First-principles data

crystal	symmetry	case	method	remark	result
α-Al2O3	R-3c	Ge on Al's site next to La on Al's site, charge +1, atom: Ge with 6 O at 1.88 to 1.93 Å, part of the defect	r²SCAN	-	net Bader charge on Ge in the ground state 2.53 e
bare Ge(100) in the p(2×2) buckled-dimer reconstruction	-	surface Ge atom (bonded to 3 Ge, and to Pt of the adsorbate; 0.4 Å below the adsorbate-free surface's top heavy atom) beside reacted Pt(MeCp)Me3 (split into C8H13Pt (on Ge) and CH3 (on Ge)), coverage 0.78 per nm²	r2SCAN on r2SCAN+rVV10 geometries	other products may be lower	Ge Bader charge (ground state) 0.29 e; Bader charge on Ge in the core-hole state, including the charge of the hole -0.07 e